ZnCaO2 (space group P3_121, No. 152), conduction electrons by r2SCAN + SOC -> thermopower at 900 K for a doping level of 1e+18 cm⁻³ -520 μV K⁻¹, thermopower at 900 K for a doping level of 1e+19 cm⁻³ -324 μV K⁻¹, thermopower at 900 K for a doping level of 1e+20 cm⁻³ -145 μV K⁻¹